| crystal | theory | remark | electronic contribution to the reaction energy [eV] | reaction free energy at 200 °C with each gas at 1 bar [eV] | reaction free energy at 300 °C with each gas at 1 bar [eV] | reaction free energy at 400 °C with each gas at 1 bar [eV] |
|---|---|---|---|---|---|---|
| the reaction TiBr4(g) + 3 Al(CH3)3(g) → Al3Ti(s) + 5/2 C2H6(g) + 4 CH3Br(g) | rev-vdW-DF2 | this method missed its lab check, putting depositions too far uphill | 2.07 | 1.79 | 1.68 | 1.59 |